formula; space group; method; result
Nb2V3Ge; P63/mmc; r2SCAN meta-GGA; "spectral width of the indefinite-permittivity range 0.00 eV; interband ε2 averaged over 800–2500 nm 50"
Sr3Ag2Sn7; P2/m; r2SCAN meta-GGA; "real part of the dielectric function at 633 nm -7.8; imaginary part of the relative permittivity at 633 nm 16"
Na2PaI8; C2/m; r2SCAN+rVV10; "average QTAIM charge of Na 0.87 e; average QTAIM charge of Pa 2.13 e; average QTAIM charge of I -0.48 e"
Y4Ni2Ru; C2/m; r2SCAN meta-GGA; "plasma energy ħω_p 3.26 eV; rms electron group velocity at EF 3.66 ×10⁵ m/s; ρ·λ 17.9 ×10⁻¹⁶ Ω m²; smallest intraband plasma frequency 2.61 eV; largest principal plasma frequency 3.95 eV; product of bulk resistivity and mean free path (ρ0λ) along the optimal axis 13.1 ×10⁻¹⁶ Ω m²"